{"formula": "L12 PdCu3", "case": "point defect Lu(Pd), 1 in 8", "xc": "DFT-HSE06", "mean density of states in a window of roughly ±0.4 eV centred on EF [states/eV per atom]": 0.245}
{"formula": "luzonite Cu3AsS4", "case": "point defect Pb(As), 1 in 4", "xc": "DFT-PBEsol", "substitutional energy [eV]": -0.03}